zinc-blende InP (F-43m), Be on In's site next to O on P's site, charge +2, Cs symmetry, local vibrational mode: the highest of 8 found about its light atoms, shared by the defect's Be and O by DFT-r2SCAN -> share of the mode's kinetic energy (on the defect's O) 0.56, share of the mode's kinetic energy (on the defect's Be) 0.38, share of the mode's kinetic energy (on a P 1.60 Å from the defect's O) 0.06, angle of the motion from a ⟨111⟩ direction (for the defect's O) 16 degrees
wurtzite GaN (P6₃mc, #186), Mn–Be defect pair (Mn_Ga–Beᵢ), charge +1, Cs symmetry, local vibrational mode: the 4th highest of 7, mostly of atoms other than the defect's Be, in a phonon gap by DFT-r2SCAN -> share of the mode's kinetic energy (on an N 1.66 Å from the defect's Be, the higher in share of 2 such) 0.30, share of the mode's kinetic energy (on an N 1.66 Å from the defect's Be, the lower in share of 2 such) 0.30, share of the mode's kinetic energy (on an N 1.73 Å from the defect's Be) 0.24, share of the mode's kinetic energy (on the defect's Be) 0.04